Simulation summary

formula; symmetry; case; functional; remark; result
saddle-point geometry for F migrating into the stepped Mo(321) surface; -; 10.8 fluorine atoms per square nanometre adsorbed (6 per cell), the most weakly bound one between its most stable site up to 2.15 Å deep and its most stable site 2.15 to 4.3 Å deep, the others staying on the surface; rev-vdW-DF2; -; "wavenumber ν̃ of the lower of two localised F modes across the path in a static lattice 325 cm-1; F vibrational frequency (higher of two transverse modes, frozen lattice) 675 cm-1"
bare (110)-oriented tantalum surface; -; "C atom (in C10H8Mg; bonded to H and 2 C, and to Ta of the surface; one of 2 alike) of reacted MgCp2 (split into C10H8Mg (on Ta) and 2 × H (on Ta)), at a coverage of 0.81/nm²"; PBEsol ΔSCF on r²SCAN+rVV10 geometries; "its lab check passed, but had no case like this; other products may be lower"; C 1s core-level binding energy relative to E_F (calibrated against one experimental peak) 284.03 eV
silicon-rich amorphous SiN:H containing 13 at.% hydrogen (modeled as Si52N56H16); -; reaction Si-Si + NH3 → Si-NH2 + H-Si of one molecule with one Si-Si bond, at one 2.43 Å bond picked for a low transition state, with the attacked Si bonded to 3 N and 1 Si, and the leaving Si to 1 H, 2 N and 1 Si at angles of 106°, 110° and 117° to the bond, before the molecule comes; r²SCAN+rVV10; the glass is a bond-switching model; "Bader charge on the attacked Si atom 2.22 e; net Bader charge on the departing Si 2.26 e"
initially clean Si(100)-p(2×2) with buckled dimers after adsorption of 3.4 S atoms per nm²; -; removal of one surface atom as SiS(g), 1.18 nm² supercell; r²SCAN+rVV10; "not checked against measurements; a rebuilt layer, which a real surface needn't reach; an upper bound"; E_rem, lowest value among the sites found, any ligands sourced from the surface 4.20 eV
amorphous In-Ga-Zn oxide (In:Ga:Zn = 1:4:1); -; "Zn atom (neighbours O at 1.93, 1.99, 2.14 and 2.32 Å; H at 1.65 Å; nearest metal Zn at 2.65 Å; 1.65 Å from the defect) at interstitial H (charge -1; as H on metal; nearest metals Zn at 1.7 Å, Zn at 1.7 Å, Ga at 2.6 Å, Ga at 3.1 Å and In at 3.3 Å)"; r2SCAN meta-GGA; "such values missed their lab check; a learned potential made the glass; usually not the lowest form at this charge"; "zinc-67 quadrupolar coupling C_Q 24.4 MHz; quadrupole asymmetry parameter η 0.24"
Ge-O bond breaking by HF(aq) plus H3O⁺(aq) in GeO modeled as a Ge(OH)-OGeOH cluster; -; 3 more waters included explicitly, 1 mol dm⁻³ etchant with its components already associated, proceeds associatively, not by the lowest path found; r²SCAN-D4/SMD//B3LYP-D4; "this method missed its lab check; rough, as a constrained structure stands in for a saddle"; ΔG‡ at 25 °C (maximum rise in G from the reactants or any prior minimum) 28.7 kJ/mol
ordered In0.5Al0.5P; P-4m2; point defect Mo_i; DD-RSH-CAM; "a lower state may be missing; this method missed its lab check on levels"; free-to-bound emission linewidth at room temperature (hole capture in charge state 0) 0.25 eV
baddeleyite-type hafnium oxide; -; Al_Hf-Li_i, charge +1, spin 1/2, about C1 symmetry, nucleus: Li with 5 O at 1.88 to 2.08 Å, 1 Al at 2.41 Å and 2 Hf at 2.76 to 2.84 Å, part of the defect, 1.92 Å from the atom with the most spin; HSE06 hybrid DFT; -; "A(⁷Li) principal value (smallest in magnitude) 1.50 MHz; A(⁷Li) principal value (middle in magnitude) -3.84 MHz; largest-magnitude principal component of the ⁷Li HFC tensor -5.12 MHz"
N3≡Ga• dangling bond near the SiO2/GaN polar-face interfaces; -; 0.7 Å into the GaN from interface 1, the Ga face, (0001), of GaN against SiO2, total charge 0, reaction: among the atoms of Ga-F + H2O, a step that breaks Ga-F, Ga-O and Ga-O and forms Ga-O, Ga-O and Ga-F; r2SCAN meta-GGA; "one path at one site in one model; a more direct path may be much lower; not checked against measurements"; "forward barrier height 0.20 eV; backward barrier 1.66 eV"
silanol-terminated SiO2 (α-cristobalite, (101) face) with 4.9 single ≡Si–OH sites per nm²; -; "surface O atom (bonded to H and Si, and to Co of the adsorbate; level with the adsorbate-free surface's top heavy atom) beside the adsorbed product of the step O-H* + Co(iPr-amd)2 → O-Co(iPr-amd)* + HiPr-amd (iPr-amd = N,N'-diisopropylacetamidinato), at a coverage of 0.61/nm²"; PBEsol ΔSCF on r²SCAN+rVV10 geometries; "its lab check passed, but had no case like this; the product may have lower forms"; "O 1s core ionization energy (relative to the vacuum level of the surface with no adsorbate, calibrated using one experimental peak) 538.96 eV; oxygen 1s core-electron binding energy shift (ΔCEBE) from the same level in the substrate 1.02 eV"
bixbyite In2O3; Ia-3; Ga on In's site next to N on O's site, in its lowest form at each charge; r2SCAN meta-GGA; not checked against measurements; "defect relaxation volume in charge state -1 at E_F = E_VBM -5.2 Å3; trace of the relaxation volume tensor for q = -1, E_F at the CBM -10.6 Å3; min. slope of formation energy vs. (001) biaxial tensile strain across orientational variants of the defect, q = -1, E_F = VBM 52 meV/%; (dE_f/dε_∥)_max over orientations, (001) biaxial strain, tension positive, q = -1, E_F = E_VBM 58 meV/%; strain derivative of the defect formation energy for uniaxial stress along [110] (tensile strain positive), charge state -1, E_F at the VBM, minimum over defect orientations 9 meV/%; formation energy change per unit tensile strain under [110] uniaxial stress, highest value over orientations, q = -1, E_F at the valence band maximum 28 meV/%"
alpha-gallium nitride; -; Al_Ga-Ca_Ga, charge +1, spin 1, about C1 symmetry, nucleus: Ga with 4 N at 1.92 to 1.96 Å, 4.05 Å from the atom with the most spin; DD-PBE0 on HSE06 geometries; the isotropic part lacks core polarization; "gallium-69 contact hyperfine constant -48.3 MHz; axial hyperfine coupling constant b of ⁶⁹Ga (with A∥ = a + 2b) 1.16 MHz"
fluorinated anatase TiO2(001), with 4.7 terminal F per nm²; -; etch step HCl(g) → Cl (on 1 Ti) + H (on 1 O), with the surface's Ti-F formed (HCl splitting its H-Cl bond, starting over Ti and O), 1.28 nm² cell; r²SCAN+rVV10; -; "zero-point energy correction to the activation barrier, relative to the adsorbed state -0.06 eV; ZPE correction to the transition-state energy (vs. separated reactants) -0.01 eV; change in zero-point energy on adsorption, before reaction 0.05 eV; change in zero-point energy from the separated reactants to the product 0.11 eV"
S vacancy with added F near the interface of amorphous SiO2 on monolayer MoS2; -; interface 1, 1.5 Å deep in the monolayer MoS2; HISS; "one site in one model; not checked against measurements"; "passivation reaction energy (exothermic negative), exchanging atoms with F2 gas molecules, Fermi level at mid-gap of monolayer MoS2 -3.79 eV; passivation reaction energy (negative if exothermic) from HF, releasing 1/2 H2 (Fermi level at mid-gap of monolayer MoS2) -0.75 eV"
Zn-Hf co-doped wurtzite Al0.75Sc0.25N with 8.33% Zn and 8.33% Hf on the cation sites; -; 0 GPa, one Al28Sc12Hf4Zn4N48 quasirandom supercell, spatially uniform +P to −P switching through P6_3/mmc; HSE06 on r²SCAN+rVV10 geometries; not checked against measurements; switching barrier E_b 75.9 meV per formula unit
amorphous InGaO_x (In/Ga = 1/5); -; O atom (bonded to 1 In and 2 Ga at 1.87 to 2.08 Å), melt-quench model no. 6, without defects; r²SCAN with semicore states; "such values missed their lab check; a learned potential made the glass"; ¹⁷O QCC (C_Q) 4.74 MHz
reaction ScCp2Cl* → ScCpCl* + (Cp)* on Sc/Si-terminated ScSi(010) (axes c < a < b); -; -; rev-vdW-DF2; DFT didn't follow the whole path; "length of the breaking Sc-C bond in the transition state 2.54 angstrom; TS imaginary mode frequency with a frozen slab (absolute value) 66 cm-1; net charge on the adsorbate at the saddle point (Bader partitioning) -0.79 e; zero-point energy correction to the forward activation energy -0.04 eV"
RuTi; Pm-3m; iron diffusion via vacancies, Ti-site substitutional–vacancy pair, vacancy also on the Ti site; PBEsol on r²SCAN geometries; not checked against measurements; solute–vacancy binding energy (positive = attractive) -0.18 eV
O vacancy with added H near the interface of orthorhombic HfO2(100) on amorphous SiO2; -; at a depth of 0.3 Å in orthorhombic HfO2, measured from interface 1; HSE06 hybrid DFT; "one site in one model; the passivant doesn't stay bonded at the defect; its depth differs with its charge"; "net spin moment of the cell at charge 0 1 μ_B; shortest interatomic distance from the H atom to a bonded neighbour, O, charge state 0 0.961 angstrom; Q(H) from IAO analysis, charge state 0 0.42 e; largest Hirshfeld atomic magnetic moment, on Si, in charge state 0 0.40 μ_B"
transfer of one acetylacetonate ligand from adsorbed Ir(acac)3 to the Ir(100) surface to leave adsorbed Ir(acac)2; -; acac: acetylacetonate; rev-vdW-DF2; this method puts whole depositions too far uphill; energy of reaction with all species adsorbed separately -2.32 eV
amorphous InZnO_x (In/Zn = 5/1); -; "In atom (neighbours O at 2.07, 2.14, 2.16 and 2.33 Å; H at 1.81 Å; nearest metal Zn at 3.30 Å; 1.81 Å from the defect) at an O vacancy holding two H (charge +2; as one H on metal and a hydroxyl; the missing O was bonded to 3 In; nearest metals In at 1.9 Å, In at 2.2 Å, In at 2.7 Å, In at 3.1 Å and In at 3.3 Å)"; r2SCAN meta-GGA; "such values missed their lab check, which had only other elements; a learned potential made the glass"; "C_Q(¹¹⁵In) 155 MHz; quadrupole asymmetry parameter η 0.16"
gaseous CoH(PF3)3; -; -; r²SCAN-D4//ωB97X-D3(BJ); -; relative energy of the triplet state (singlet taken as zero) 40.8 kJ/mol
amorphous InGaO_x (In/Ga = 3/1); -; "Ga atom (neighbours O at 1.85, 1.85 and 1.89 Å; H at 1.65 Å; nearest metal In at 3.33 Å; 1.65 Å from the defect) at an O vacancy with one H 3.7 Å away (charge -1; as H on metal; the missing O was bonded to 2 In and 1 Ga; the metals nearest to the vacant site are In at 2.0 Å, In at 2.0 Å, In at 3.4 Å, In at 3.4 Å and In at 3.5 Å)"; HSE06 on r²SCAN geometries; "such values missed their lab check; a learned potential made the glass; metals trap two of the electrons, and in HSE06 such forms are almost never as stable as charge +1"; "⁷¹Ga quadrupole coupling constant (C_Q) 23.6 MHz; quadrupole asymmetry parameter η 0.60"
divanadium nitride; P-31m; point defect Be_V; PBEsol on r²SCAN geometries; not checked against measurements; Be impurity formation energy, referenced to bulk Be and bulk V 1.84 eV